Calculated properties

a-InGaZnO4, In atom (bonded to 5 O; 3.42 Å from the defect) at interstitial H (charge -1; as H on metal; nearest metals Zn at 1.7 Å, In at 2.1 Å, Zn at 2.9 Å, Ga at 3.0 Å and In at 3.2 Å); LAK on r²SCAN geometries (remark: such values missed their lab check, which had only other elements; a learned potential made the glass; usually not the lowest form at this charge; includes a lasting rearrangement of the glass); ¹¹⁵In quadrupolar coupling constant C_Q: 206 MHz
8-layer WSe2 slab with the stacking sequence AbA BcB CaC AbA BcB CaC AbA BcB, site letters run upward through the stack, cations lowercase and anions uppercase; r²SCAN+rVV10 (remark: not checked against measurements); energy of the valence band top at the Gamma point measured from the vacuum level above: -5.143 eV; share of the VBM partial charge density in layer 1 from the bottom: 0.00 %; share of the VBM partial charge density in layer 2 from the bottom: 0.00 %; share of the VBM partial charge density in layer 3 from the bottom: 0.00 %; share of the VBM partial charge density in layer 4 from the bottom: 2 %; share of the VBM partial charge density in layer 5 from the bottom: 10 %
Al substituting for Rh at the coincidence interface of RhAl(110) with O-terminated α-quartz SiO2(0001), one antisite atom per 1.25 nm², matched at 10:6 surface cells, rotated by 0°, SiO2 strained by 0.9% and -1.1%; PBEsol (remark: the same calculation in r2SCAN missed its lab check; an idealized interface, with no sites tried inside the SiO2; the partner has distorted; the conductor would break within itself first; the fracture surfaces are metastable; the bare oxygen-rich face may have a lower form); work-of-separation change per antisite atom, Rice–Wang, RhAl fracture surface (embrittling if negative): 0.85 eV
Si(100)-(2×1), with one OH and one H on each dimer, and every OH on the same side of the row, recoil ejection of H from the surface, outermost H atom with 1 H-O bond to the surface, 5.482 eV recoil along the outward surface normal, 1.18 nm² cell, 0 K, single trajectory; r²SCAN molecular dynamics; potential energy gain after 1.75 fs: 1.64 eV; potential energy gain after 4.09 fs: 3.66 eV; potential energy gain after 8.78 fs: 4.52 eV; potential energy gain after 16.12 fs: 4.48 eV; potential energy gain after 24.48 fs: 4.54 eV
Si2N2O film on the Si(001) substrate, model's 6 Si atoms bonded to two N and two Si in the Si in a stack; PBEsol on HSE06 geometries (remark: atoms' shifts narrowly missed their lab check; one small model of the interface; the frozen core made Si's shifts 12% too large in test molecules); mean initial-state Si 2p BE shift vs. the mean line inside the Si: 0.87 eV; lowest initial-state contribution to the Si 2p chemical shift from the mean peak position inside the silicon: 0.38 eV; maximum initial-state Si 2p CLS with respect to the Si-interior average: 1.06 eV
hydroxylated hexagonal La2O3(0001), with 10.0 OH per nm², surface O atom (bonded to H and 2 La; accepting an H bond from O; level with the surface's top heavy atom); PBEsol ΔSCF on r²SCAN+rVV10 geometries (remark: its lab check passed, but had no case like this; one of several forms of this termination; the surface is metastable, as it has a lower form; the substrate's O line converged slowly; a little less sure, as it converged slowly); E_B(O 1s) − E_B(substrate O 1s): 1.89 eV
perovskite-phase SrTiO3 with Ca occupying 6 of the Sr sites in 8 formula units, one quasi-random atomic arrangement, vanishing stress tensor, symmetry P42mc, pseudo-cubic axes a, b, c from shortest to longest; PBEsol on r²SCAN+rVV10 geometries (remark: not checked against measurements); mean Born dynamical charge of titanium in the a direction: 6.77 e; average Born dynamical charge of Ti along b: 6.77 e; mean Born effective charge Z*_cc of Ti: 6.03 e; mean Born dynamical charge of oxygen in the a direction: -3.09 e; average Born dynamical charge of O along b: -3.09 e; mean Born effective charge Z*_cc of O: -2.87 e
Pd2Al (Pnma), r2SCAN structure, axes b < a < c; r2SCAN; resistivity–mean free path product for transport along a, constant-λ approximation: 19.4 ×10⁻¹⁶ Ω m²; ρ₀λ product along b (constant mean free path approximation): 11.2 ×10⁻¹⁶ Ω m²; ρλ along the c axis at constant λ: 10.7 ×10⁻¹⁶ Ω m²; ρ·λ (constant-MFP model, with ρ taken as 3/Tr σ): 12.8 ×10⁻¹⁶ Ω m²
the gas-phase reaction GaBr2 → GaBr + Br; a collision-limit estimate on PBE0-D3(BJ) (remark: not checked against measurements); upper bound on log10(k∞/s⁻¹) at 200 °C: -2.5; upper bound on log10(k∞/s⁻¹) at 300 °C: 0.6; upper bound on log10(k∞/s⁻¹) at 400 °C: 2.8
the gas-phase reaction GeMe4 + H2S → GeMe3(SH) + CH4; ωB97M-V//PBE0-D3(BJ) (remark: not checked against measurements; the barrier from the reactants' complex may be much higher); one-step enthalpic barrier at 298 K, measured from the isolated reactants: 204.3 kJ/mol; one-step Gibbs activation energy at 298 K and 1 bar with respect to the free reactants: 244 kJ/mol; one-step Gibbs activation energy at 500 K and 1 bar with respect to the free reactants: 271 kJ/mol; one-step Gibbs activation energy at 700 K and 1 bar with respect to the free reactants: 297 kJ/mol
SnO2 (P42/mnm) with a substitutional phosphorus concentration of 1.7×10²¹ cm⁻³ (6.25% of the tin positions), neutral dopants on a regular lattice, r2SCAN cell of the dopant-free crystal, SOC off; HSE06 on r²SCAN geometries (remark: not checked against measurements); Fermi level relative to the conduction band minimum of the undoped host at the same electron concentration with a jellium background: 1.672 eV
β-Ga2O3 (C2/m), Te on O's site, on the O site with 3 Ga neighbours at a mean 1.91 Å, net spin 1 μB at charge +5 and 0 μB at charge +4; HSE06 + one-dimensional multiphonon theory (remark: it has rearranged away from the named sites; one charge is never the lowest (negative U); the same atoms are lower as another defect; an unsure charge correction; from an extrapolated curve; other routes probably dominate; such values missed their lab check badly, and real capture can be far faster); electron capture cross-section σ_n at 300 K via direct multiphonon emission, defect charge q = +5 before capture: 3.5e-22 cm²; electron capture cross-section σ_n at 150 K via direct multiphonon emission, defect charge q = +5 before capture: 1.9e-23 cm²; electron capture cross-section σ_n at 450 K via direct multiphonon emission, defect charge q = +5 before capture: 5.3e-21 cm²; direct multiphonon rate coefficient for electron capture at T = 300 K into the defect with initial charge q = +5: 7.9e-15 cm³/s; apparent activation energy for thermally activated electron capture, from σ_n(T) near 300 K, capture at charge +5: 0.15 eV
a-InGaZnO (In:Ga:Zn = 1:1:4), O atom (bonded to 1 In and 3 Zn; 3.87 Å from the defect) at interstitial H (charge +1; as a hydroxyl; nearest metals Ga at 2.4 Å, Zn at 2.6 Å, In at 2.6 Å, Ga at 3.1 Å and Ga at 3.5 Å); r2SCAN (remark: not checked against measurements; a learned potential made the glass; without the cell's charged background, about 0.2 eV higher per unit of positive charge; with the core hole its sign may differ); initial-state ΔBE(O 1s) vs. the O mean in the defect-free film: -0.19 eV; initial-state chemical shift of the O 1s XPS binding energy from the same atom's defect-free value: 0.10 eV
a-InGaZnO (In:Ga:Zn = 2:1:1), Ga atom (bonded to 5 O at 1.83 to 2.00 Å), pristine structure from quench run 4; HSE06 on r²SCAN geometries (remark: such values missed their lab check; a learned potential made the glass; the sign means little, as η is near 1); ⁷¹Ga QCC (C_Q): 12.9 MHz
a-InGaZnO (In:Ga:Zn = 3:2:1), O atom (bonded to 2 In and 2 Zn; 3.45 Å from the defect) at an O vacancy (charge 0; the missing O was bonded to 2 In, 1 Ga and 1 Zn; nearest metals Zn at 1.7 Å, Ga at 1.7 Å, In at 2.6 Å, In at 3.0 Å and In at 3.7 Å); r2SCAN (remark: such values missed their lab check; a learned potential made the glass; the sign means little, as η is near 1); C_Q(¹⁷O): -1.81 MHz; quadrupolar asymmetry parameter η_Q: 0.98
clean (0001) surface of ruthenium, reaction Ru(cymene)(chd) → Ru(cymene)* + chd* (Ru(cymene)(chd) = (1,3-cyclohexadiene)(p-cymene)ruthenium) at a full inhibitor layer of acetic acid (bound by AcOH → C2H3O2* + ½ H2; 7.6 per nm²), less one molecule per cell,, surface cell area 1.57 nm², p = 10 Pa; transition-state theory on optB88-vdW//r²SCAN+rVV10 (remark: not checked against measurements; a surface atom is drawn up, over an unknown barrier; from a constrained structure, not a true saddle; its electronic state is in doubt; with estimated vibrations); log10 k_fwd (k_fwd in s⁻¹, adsorbed reactant) at 250 °C: -53.7